First-principles data

NH2NH* → NH2* + NH* on Ir(100) / harmonic transition-state theory on r2SCAN+rVV10//rev-vdW-DF2 (remark: the same calculation in rev-vdW-DF2 missed its lab check on barriers) / 200 °C forward rate constant, log10(k/s⁻¹): 9.4 / 300 °C forward rate constant, log10(k/s⁻¹): 10.1 / 400 °C forward rate constant, log10(k/s⁻¹): 10.6 / log₁₀(k_−1/s⁻¹), reverse step, per site with θ = 1 for each reacting adsorbate, T = 300 °C: -5.6
decomposition of adsorbed RhH(CO)4 to adsorbed RhH(CO)3 and CO over the rhodium (111) surface with 7.9 preadsorbed CO per square nanometer, surface cell area 1.01 nm² / harmonic transition-state theory on RPBE//rev-vdW-DF2 (remark: a bond is so stretched that an adsorbate may be little more than its pieces; a ligand is bound by another atom than usual; a pose with a barely broken bond is lower; an adsorbed state may be short-lived; the saddle has no imaginary mode on a rigid slab; may be too fast, as any rise to the separated fragments isn't counted) / 200 °C forward rate constant, log10(k/s⁻¹): 13.0 / 300 °C forward rate constant, log10(k/s⁻¹): 13.1 / 400 °C forward rate constant, log10(k/s⁻¹): 13.1